Computed values

DFT-PBEsol gives a neutral Au-on-Mn antisite (AuMn) in AlAuFeMn (F-43m, cubic) (32-atom simulation cell) an electronic DOS in a window of about ±0.4 eV centered on the Fermi energy of 0.552 states/eV per atom, a spin polarization near E_F of 5.12 %, a cell spin magnetic moment of 36.67 Bohr magnetons and a largest local spin magnetic moment μ_spin of 3.049 Bohr magnetons.
DFT-r2SCAN gives a neutral Pt monovacancy (VPt) in PdPtSe4 (P2/m, monoclinic) (24-atom simulation cell) (remark: doubtful: the cell, or its vacuum, may be too small for this result) an electronic DOS in a window of about ±0.4 eV centered on the Fermi energy of 0.411 states/eV per atom.
DFT-PBE predicts that Pd2BaP2 (P4/mmm, tetragonal) has an electronic DOS in a window of about ±0.4 eV centered on the Fermi energy of 0.342 states/eV per atom.
DFT-PBEsol gives Ni2Pd3VSi3 (Amm2, orthorhombic) an electronic DOS in a window of about ±0.4 eV centered on the Fermi energy of 0.694 states/eV per atom, a spin polarization near E_F of -4.58 % and a largest local spin magnetic moment μ_spin of 0.844 Bohr magnetons.
TPSS predicts that Ge substituting for Al (site 2 of 3) in Ni2Al5 (R-3m) (1 in 20) has an electronic DOS in a window of about ±0.4 eV centered on the Fermi energy of 0.394 states/eV per atom.
DFT-r2SCAN gives Ta-site Sc (ScTa) in TaNb2TiC4 (P2/m, monoclinic) (on 1 of 4 sublattice sites) an electronic DOS in a window of about ±0.4 eV centered on the Fermi energy of 0.308 states/eV per atom.
DFT (LDA) gives MoN (P63/mmc, hexagonal) (at a (0001) biaxial strain of -0.8%) an electronic DOS in a window of about ±0.4 eV centered on the Fermi energy of 0.403 states/eV per atom.
DFT (LDA) gives ReMo3S6Se2 (Cm, monoclinic) an electronic DOS in a window of about ±0.4 eV centered on the Fermi energy of 0.231 states/eV per atom.
DFT-PBE predicts that a neutral Cu monovacancy (VCu) in auricupride (Cu3Au) (32-atom simulation cell) has an electronic DOS in a window of about ±0.4 eV centered on the Fermi energy of 0.301 states/eV per atom.
DFT (LDA) predicts that IrCu6Al (R-3m) has an electronic DOS in a window of about ±0.4 eV centered on the Fermi energy of 0.488 states/eV per atom.
DFT-PBE gives In-site Zn (ZnIn) (6-fold site) in In5AgS8 (F-43m, cubic) (x_Zn = 20%) an electronic DOS in a window of about ±0.4 eV centered on the Fermi energy of 0.323 states/eV per atom.
DFT (LDA) gives Si-site Ga (GaSi) (site 1 of 5) in ordered TiGe0.25Si1.75 (C2, monoclinic) (x_Ga = 14.3%) an electronic DOS in a window of about ±0.4 eV centered on the Fermi energy of 0.425 states/eV per atom.